Mo (Im-3m), free-standing 1.12 nm thick (110) film, 5 atomic layers by r2SCAN meta-GGA (remark: not checked against measurements) => per-atom excess energy E_exc vs. bulk (0 K) 0.533 eV atom⁻¹, effective surface energy γ_eff at 0 K (excess energy per nominal area) 3.03 J/m²
Pd2Si (P-62m, No. 189), freestanding [0001]-oriented nanowire, 0.96 nm in diameter,, Pd12Si6 per period, 18 atoms in total by r2SCAN meta-GGA (remark: not checked against measurements) => per-atom excess energy E_exc vs. bulk (0 K) 0.664 eV atom⁻¹, effective surface energy γ_eff at 0 K (excess energy per nominal area) 1.81 J/m²
PtAl (P2_13, No. 198), self-supporting film (orientation (100), thickness 0.98 nm), thickness 8 atomic layers, two mixed Al/Pt surfaces, each cut 0.92 Å above the underlying Al/Pt layer by r2SCAN meta-GGA (remark: not checked against measurements) => per-atom excess energy E_exc vs. bulk (0 K) 0.288 eV atom⁻¹, effective surface energy γ_eff at 0 K (excess energy per nominal area) 1.55 J/m²
RhAl (Pm-3m, No. 221), self-supporting film (orientation (100), thickness 3.13 nm), 21-layer slab, Al-terminated on both sides by PBEsol on rescaled r²SCAN geometries (remark: not checked against measurements) => per-atom excess energy E_exc vs. bulk (0 K, extra atoms vs. Al metal) 0.093 eV atom⁻¹, surface energy per nominal area at 0 K (excess atoms referenced to Al metal) 1.77 J/m²
Al3Sc (Pm-3m), free-standing 0.47 nm diameter [110] nanowire, 6 atoms per repeat, as Al4Sc2 by RPBE on rescaled r²SCAN geometries (remark: not checked against measurements) => per-atom excess energy E_exc vs. bulk (0 K, extra atoms vs. Sc metal) 1.248 eV atom⁻¹, surface energy per nominal area at 0 K (excess atoms referenced to Sc metal) 1.36 J/m²
TiAl (P4/mmm), free-standing 0.61 nm thick (001) film, indices of the four-atom cell, 3 atomic layers, both faces Al-terminated by RPBE on rescaled r²SCAN geometries (remark: not checked against measurements) => per-atom excess energy E_exc vs. bulk (0 K, extra atoms vs. Al metal) 0.388 eV atom⁻¹, surface energy per nominal area at 0 K (excess atoms referenced to Al metal) 1.15 J/m²
NiAl (Pm-3m, No. 221), self-supporting film (orientation (110), thickness 0.2 nm), number of atomic layers N = 1 by RPBE on rescaled r²SCAN geometries (remark: not checked against measurements) => per-atom excess energy E_exc vs. bulk (0 K) 1.102 eV atom⁻¹, effective surface energy γ_eff at 0 K (excess energy per nominal area) 1.47 J/m²
Co (P63/mmc), free-standing 0.46 nm diameter [2-1-10] nanowire, 4 atoms per repeat by RPBE on rescaled PBEsol geometries (remark: not checked against measurements) => per-atom excess energy E_exc vs. bulk (0 K) 1.308 eV atom⁻¹, effective surface energy γ_eff at 0 K (excess energy per nominal area) 2.24 J/m²